Computed values

With r²SCAN, with a core hole, we obtain for MgCoGa (Imma) (element: Co) a mean EB(Co 2p3/2) with the core hole included of 778.03 eV and a range of Co 2p3/2 core-level binding energies across sites of 0.00 eV.